First-principles data

When the removal of one surface atom as SiBr(g) on initially bare Si0.5Ge0.5(100), with buckled dimers (p(2×2)), after adsorbing 1.6 Br per nm² (periodic surface cell, 1.23 nm² in area) is calculated with HSE06//r2SCAN+rVV10 (remark: not checked against measurements; an upper bound; one random arrangement of the alloy), the minimum removal energy over the sites sampled, any ligands coming from the surface is 4.77 eV.

We ran HSE06//r2SCAN+rVV10 on the removal of one surface atom as SiBr4(g) on silicon (111), monolayer hydrogen-terminated (one H per top Si atom), after 5.2 H per nm² are replaced by bromine (periodic surface cell, 1.15 nm² in area) (remark: not checked against measurements; an upper bound) and found that its minimum removal energy over the sites sampled, any ligands coming from the surface is 6.51 eV.

When the removal of one surface atom as H2O(g) on F-capped α-cristobalite SiO2 (101) facet (4.9 F per nm² before adsorption) loaded with 2.5 adsorbed HF per nm² (periodic surface cell, 1.63 nm² in area) is calculated with HSE06//r2SCAN+rVV10 (remark: not checked against measurements; a rebuilt layer, which a real surface needn't reach; an upper bound), the minimum removal energy over the sites sampled, any ligands coming from the surface is 3.85 eV.

When the removal of one surface atom as AlH(g) on initially bare Al(111), after adsorbing 10.9 H per nm² (0.83 nm² cell) is calculated with r2SCAN+rVV10 (remark: not checked against measurements; a rebuilt layer, which a real surface needn't reach; an upper bound), the minimum removal energy over the sites sampled, any ligands coming from the surface is 3.62 eV.

When the removal of one surface atom as AlCl3(g) on Cl-substituted, OH-terminated amorphous Al2O3 (rearranged, 5.4 OH nm⁻² replaced) (periodic surface cell, 1.11 nm² in area) is calculated with rev-vdW-DF2//r2SCAN+rVV10 (remark: not checked against measurements; a rebuilt layer, which a real surface needn't reach; an upper bound; one patch of a glass that a learned potential made), the minimum removal energy over the sites sampled, any ligands coming from the surface is 4.66 eV.

When the removal of one surface atom as H2O(g) on hydroxylated bixbyite Y2O3(111) (3.1 bridging OH/nm²) after adsorption of 2.1 HF/nm² (periodic surface cell, 1.94 nm² in area) is calculated with HSE06//r2SCAN+rVV10 (remark: not checked against measurements; an upper bound), the minimum removal energy over the sites sampled, any ligands coming from the surface is 1.33 eV.

When the removal of one surface atom as CuBr2(g) on initially bare Cu(110), after adsorbing 2.8 Br per nm² (0.72 nm² cell) is calculated with RPBE//r2SCAN+rVV10 (remark: not checked against measurements; an upper bound), the minimum removal energy over the sites sampled, any ligands coming from the surface is 3.15 eV.

When the removal of one surface atom as RuH(g) on initially clean RuAl(110) after adsorption of 16.0 H atoms per nm² (periodic surface cell, 1.00 nm² in area) is calculated with RPBE//r2SCAN+rVV10 (remark: not checked against measurements; an upper bound; r2SCAN+rVV10's magnetism here may be an artefact), the minimum removal energy over the sites sampled, any ligands coming from the surface is 5.97 eV.

When the removal of one surface atom as TiF(g) on TiN(111), with a full layer of O in the places of the next N, after adsorbing 9.7 F per nm² (periodic surface cell, 0.93 nm² in area) is calculated with RPBE//r2SCAN+rVV10 (remark: not checked against measurements; a rebuilt layer, which a real surface needn't reach; an upper bound), the minimum removal energy over the sites sampled, any ligands coming from the surface is 6.80 eV.

When the removal of one surface atom as GaF3(g) on GaN(0001), with NH2 on three in four of the top Ga atoms and NH3 on the rest, after replacing 8.6 NH2 per nm² by F (1.05 nm² cell) is calculated with rev-vdW-DF2//r2SCAN+rVV10 (remark: not checked against measurements; an upper bound; the polar slab has an unscreened field), the minimum removal energy over the sites sampled, any ligands coming from the surface is 6.60 eV.

We ran r2SCAN+rVV10 on the removal of one surface atom as H2O(g) on initially clean amorphous InGaZnO4 after adsorption of 12.0 HBr/nm² (periodic surface cell, 1.16 nm² in area) (remark: not checked against measurements; a rebuilt layer, which a real surface needn't reach; an upper bound; one patch of a glass that a learned potential made) and found that its minimum removal energy over the sites sampled, any ligands coming from the surface is 0.93 eV.

When the removal of one surface atom as GaF3(g) on hydroxylated β-Ga2O3(010) (starting terminal/bridging OH = 5.8/5.8 nm⁻²) with F substituting for OH at a coverage of 2.9 F nm⁻² (periodic surface cell, 1.37 nm² in area) is calculated with r2SCAN+rVV10 (remark: not checked against measurements; an upper bound), the minimum removal energy over the sites sampled, any ligands coming from the surface is 6.69 eV.